When SnMgGe₂N₄ in Cm is calculated with DFT-PBEsol, the electron effective mass is 0.56 mₑ.
We ran DFT (LDA) on Mo₂Se₃Te in P-6m2 (ordered P3m1 structure with 15% unlike-atom pairs) (remark: doubtful: the gap is so narrow that the bands may be inverted) and found that its electron effective mass is 0.65 mₑ.
When Sn₂GeSiO₈ in C2/m is calculated with WC, the electron effective mass is 0.23 mₑ.
When InGaAl₂O₆ in Cm is calculated with DFT-PBEsol, the electron effective mass is 0.29 mₑ.
We ran DFT-PBEsol on La₄HfZr₂O₁₂ in R-3 (+2% strain along the [11-20] axis, no transverse cell relaxation) and found that its electron effective mass is 1.46 mₑ.
When delafossite LuAgO₂ in R-3m is calculated with DFT-PBEsol, the electron effective mass is 0.50 mₑ.
When Mg₃HgSTe₃ in Pmm2 is calculated with DFT-PBEsol, the electron effective mass is 0.15 mₑ.
When AlGa₃O₆ in R3 ((10-10) biaxial strain, ε = +1.6%) is calculated with DFT-PBEsol, the electron effective mass is 0.26 mₑ.
When matlockite-type BaFI in P4/nmm (-0.75% uniaxial strain parallel to [110]) is calculated with DFT-PBEsol, the electron effective mass is 0.46 mₑ.
When SnSi4C5 in Imm2 is calculated with DFT (r2SCAN), the electron effective mass is 0.29 mₑ.
When MgCdZnO₃ in P3m1 is calculated with DFT-PBE, the electron effective mass is 0.16 mₑ.
When Ga4P3As in Cm (-3% uniaxial strain along [010]) is calculated with DFT-PBE (remark: doubtful), the electron effective mass is 0.18 mₑ.
When In₂Ga₂AlSb₅ in C222 is calculated with DFT (r2SCAN), the electron effective mass is 0.03 mₑ.
When LaSc₃B₄O₁₂ in R32 (in the unit cell of LaFe₃B₄O₁₂) is calculated with revTPSS (remark: doubtful), the electron effective mass is 2.89 mₑ.
Experiment gives unstrained SnSe2 (trigonal, P-3m1) an electron mass of 2.9 m_e (density-of-states). When 1T-SnSe₂ in P-3m1 (under +5.4% shear between [1-100] and [0001]) is calculated with DFT (LDA), the electron effective mass is 0.29 mₑ.
When ScInN₂ in P4/mmm is calculated with WC, the electron effective mass is 0.11 mₑ.